First-principles data

| Formula | Case | Functional | Remark | Cl 2p3/2 binding energy (referenced to the vacuum level of the adsorbate-free surface, calibrated to one measured line) [eV] |
|---|---|---|---|---|
| bare β-Si3N4(0001) | Cl atom (bonded to Ta, and to Si of the surface; Cl-Ta 2.85 Å, Cl-surface Si 2.08 Å) of intact adsorbed TaCl5, coverage 0.67 per nm² | HSE06 ΔSCF on r2SCAN+rVV10 geometries | its lab check passed, but had no case like this; the surface is metastable, as it has a lower form; partly dissociated, with a bond stretched by over 18% | 205.92 |
| bare monoclinic HfO2(-111) | Cl atom (bonded to Cl, and to Hf of the surface) of intact adsorbed Cl2, coverage 0.76 per nm² | HSE06 ΔSCF on r2SCAN+rVV10 geometries | its lab check passed, but had no case like this; at best metastable, as a reacted form is lower; less sure, as electrons probably drifted into a level that the hole pulls down | 206.71 |